| Formula | Space group | Theory | Remark | Enthalpy of formation [eV atom⁻¹] |
|---|---|---|---|---|
| Co2ZnGe | P4/mmm | HSE06 | doubtful: it includes the strain energy of another functional's geometry | 0.16 |